At the PET-OMat-S (machine-learned potential) level, a (010) slab of CaScNi2Al4 (space group #38) (10.0 Å thick layer) shows a surface energy of 1.4 J/m^2.
According to LDA, an antimony dopant on a selenium site (site 2 of 2) in W3Se2Te4 (space group #156) (1 of 8 replaced) (remark: doubtful: it includes the strain energy of another functional's geometry) has a ΔE_sub of 1.9 eV.
At the PET-OMat-S (machine-learned potential) level, a neutral Ti vacancy (site 2 of 2) in Ti3CrN4 (space group Pmmm) (32-atom cell, from the pure elements) shows a ΔEf of 2.8 eV.
According to BLYP, the (001) surface of WPt12 (space group Im-3) (7.4 Å film) (remark: doubtful: it includes the strain energy of another functional's geometry) has a surface energy of 1.2 J/m^2.
At the HSE level, a (100) slab of MgAgCu2 (space group #119) (3.8 Å thick layer) shows a DOS near EF (about ±0.2 eV) of 0.338 states/eV per atom.
At the GGA-PBEsol level, a (100)-oriented film of BiAlO3 (around 8 Å in thickness, indices relative to the ordered structure's axes) shows an electron affinity of 3.2 eV.
According to HSE, a (10-10)-oriented film of Ti3In (thickness ≈ 10 Å) (remark: doubtful: the cells may differ in a second way, such as a distortion that only some of them made, so their differences needn't come from the stated change) has an electron work function of 4.2 eV.
According to HSE, a lanthanum dopant on an yttrium site in Y2ScAlN4 (space group #12) (1 of 8 replaced) (remark: doubtful: the cells may differ in a second way, such as a distortion that only some of them made, so their differences needn't come from the stated change) has a ΔE_sub of 1.7 eV.
At the mBEEF level, Sc3SiC (space group Pm-3m) shows a DOS near EF (about ±0.4 eV) of 0.435 states/eV per atom.
According to GGA-PBEsol, HfAu5 (space group #12) has a volume of 18 Å^3/atom.
At the r2SCAN+rVV10 level, Pd substituting for Ir (13-fold site) in Ti5MnIr6 (space group Immm) (1 in 12) shows a DOS near EF (about ±0.4 eV) of 0.640 states/eV per atom, a spin polarization ratio near the Fermi energy of -14.62 %, a M_tot per cell of 5.801 μB and a largest atomic spin magnetic moment of 3.836 μB.
According to PET-OMat-S (machine-learned potential), ScTiCu4Ga2 (space group P4/mmm) has a volume of 15 Å^3/atom.